Simulation summary

Calculations on a Si dangling bond (backed by three Si, a centre of the Pb family) near the interface of nitrided SiO2 layer on Si(001) (1.0 Å into the Si from interface 1, total charge 0, reaction: Si• + H2 → Si-H + H) with HSE06 + transition-state theory with a kT/h prefactor (remark: one path at one site in one model; the released atom ends up bonded, not free; this method missed its lab check) yield a log10(k_f/s⁻¹) with zero-point energy correction at 125 °C of 10.7 and a log10(k_f/s⁻¹) with zero-point energy correction at 400 °C of 11.8.